Calculations on the 6-cation-layer free-standing (001) slab of C2/m θ-Al2O3 (indices in the a, b, c = 11.8, 2.9, 5.6 Å setting, adsorbate-free) with r2SCAN+rVV10 (remark: not checked against measurements) yield an effective coordination number in cation layer 2 (counted from the surface, mean of both faces) of 4.9.